At the r²SCAN level, GaNi2W (P4/mmm) shows a ΔH_f of -0.14 eV atom⁻¹.
According to GGA-PBEsol, C4Nb6TaV (P3m1) has a ΔH_f of -0.54 eV atom⁻¹.